When a zero-bias MIM junction of FE Hf₀.₅Zr₀.₅O₂(001) (Pca2_1) with W(110) on both sides (8 cation planes thick, ordered alloy, bcc W strained to fit the film, abrupt single-domain model, polarization counted from cubic fluorite, with 1/2 O removed and 1/2 F added for each outermost cation at its top interface, polarized toward the top interface) is calculated with PBEsol with a finer k-mesh on r²SCAN+rVV10 geometries (remark: not checked against measurements; includes any change in the interface's reconstruction), the energy change from the stoichiometric interface (relative to O2 and F2 at 0 K, uncorrected) is 0.41 eV per O replaced.